Computed values

According to r2SCAN on r2SCAN+rVV10 geometries, a surface O atom (bonded to Si, and to Zr of the adsorbate; 0.5 Å below the adsorbate-free surface's top heavy atom; one of 2 alike) beside the adsorbed product of the step O-H* + O-ZrCl3* → (O)2ZrCl2* + HCl (earlier: ZrCl4 binds at O-H and loses Cl as HCl) on a-SiO$_{2}$ (4.1 OH/nm²) (adsorbed at an areal density of 0.69/nm²) (remark: one small patch, and a learned potential made the glass; the surface is metastable, as it has a lower form; the product may have lower forms) has an O Bader charge (ground state) of -1.42 e, a Bader charge of O with the core hole (hole charge included) of -0.82 e and a difference between the highest and lowest initial-state O 1s shifts of like atoms of 0.11 eV.